With DD-PBE0 on HSE06 geometries, we obtain for the Al_Si–Al_Si pair in zinc-blende carborundum (3C polytype, charge -1, spin 1/2, about C2v symmetry, nucleus: Si with 4 C at 1.85 to 1.89 Å, 3.57 Å from the atom with the most spin, mean of 4 alike) an integrated spin magnetization in the atom's Voronoi volume of -0.001 electrons.